Computed values

- beryllonite (NaBePO₄): HSE06+D3 ε$_∞$ 2.41
- BaTi$_5$O$_{11}$ (P2$_1$/c, #14): DFT (LDA) ε$_∞$ 6.02